Simulation summary

formula & space group & system & theory & remark & residual electrical resistivity of the up-spin subband alone (initial moments taken as spin up) [micro-ohm cm] & spin-resolved residual resistivity for spin opposite to the starting magnetization [micro-ohm cm] \\
\hline
Co2Si & Pnma & randomly placed Co atoms on Si sites, 6.2 per 100 lattice sites, or 19% of the Si sites, begun with parallel moments, atoms at rest, averaged over directions & LDA + Kubo-Greenwood on PBEsol geometries & may be somewhat high, as the method gives the perfect crystal a resistivity too; unreliable and perhaps mostly an artifact, as the method gives even the perfect crystal a sizable resistivity; the host has few or slow carriers, so it may be off severalfold; functionals differ widely on it; any ferromagnetism of this host is weak, and may not be real & 160 & 370 \\
NiSi & Pnma & random distribution of V on the Ni sublattice, 3.1 per 100 lattice sites, or 6% of the Ni sites, begun with parallel moments, atoms at rest, averaged over directions & LDA + Kubo-Greenwood on PBEsol geometries & - & 190 & 190 \\
Cu & Fm$\bar{3}$m & randomly distributed Mn_Cu substitutional defects, 2.9 per 100 lattice sites, begun with parallel moments, atoms at rest, averaged over directions & r2SCAN + Kubo-Greenwood on PBEsol geometries & over 15% unsure, as the sampled cells differ; functionals differ widely on it; from only two cells; this functional tends to overestimate metals' moments & 0.78 & 21 \\
AlNi$_{3}$ & Pm$\bar{3}$m & randomly distributed Al vacancies, 12.0 per 100 lattice sites, or 48% of the Al sites, begun with parallel moments, atoms at rest, averaged over directions & r2SCAN + Kubo-Greenwood on PBEsol geometries & any ferromagnetism of this host is weak, and may not be real; the lattice partly rebuilt itself on relaxing; a cell changed shape, which a film might not allow; this functional tends to overestimate metals' moments & 63 & 170 \\